Simulation summary

Q: What does DFT-r2SCAN give for Ca2Ni3Ge2 (No. 166)?
A: The volume is 18.5 Å³/atom.

Task: estimate the DFT-r2SCAN result for Cs2KYI6 (No. 225).
Answer: formation energy -1.72 eV/atom

Q: What does HSEsol give for Cs2CdZnAs2 (No. 187)?
A: The theoretical least direct gap is 0.37 eV and the density is 5.13 g/cm³.

Task: estimate the PBE0 result for TlSbF6 (No. 148).
Answer: theoretical band gap 6.98 eV

Task: estimate the DFT-r2SCAN result for K2PtSbAs (No. 38) (spin-paired calculation).
Answer: volume 30.7 Å³/atom

Q: What does DFT-r2SCAN give for La3EuO4Se2 (No. 156) (remark: the magnetic order is undecided)?
A: The largest atomic moment is 6.08 μB, the magnetisation is 0.35 T, the size of the spin polarisation at Fermi level is 81 % and the lead of parallel spins over the best other order is 0.0 meV per magnetic atom.

Q: What does DFT-r2SCAN give for Y2UN3 (No. 71)?
A: The formation energy is -1.82 eV/atom.

Q: What does DFT-HSE06 give for Pb2CdWO6 (Fm-3m)?
A: The theoretical least direct gap is 3.71 eV.